| compound | symmetry | theory | remark | highest phonon at Γ with LO-TO splitting [cm⁻¹] |
|---|---|---|---|---|
| spinel LiTi2O4 | Fd-3m | GGA-PBEsol | the same as without the splitting, since it is a metal in PBEsol | 628 |